Task: estimate the DFT (PBEsol) result for Ti at the Σ5 (210)/[001] symmetric tilt GB in body-centred cubic W (one solute per 0.90 nm² of boundary area) (remark: the same calculation in r2SCAN missed its lab check).
Answer: segregation energy from a substitutional site in bulk W (negative if bound) (most stable site) 0.01 eV